Calculated properties

| Crystal | Method | Remark | Reaction energy (each species adsorbed separately) [eV] |
|---|---|---|---|
| Langmuir–Hinshelwood step cyclo[C(C(CH2)(CH3))CH(O)CHC(CH2)CHCH](a) + O(a) → cyclo[C(C(CH2)2)CH(O)CHC(CH2)CHCH](a) + OH(a) over Ru(0001) | rev-vdW-DF2 | not checked against measurements | 0.07 |
| the reaction MoO2Cl2* + H* → MoO2Cl* + HCl* on Mo(321) | RPBE//rev-vdW-DF2 | this method puts whole depositions too far uphill | 2.05 |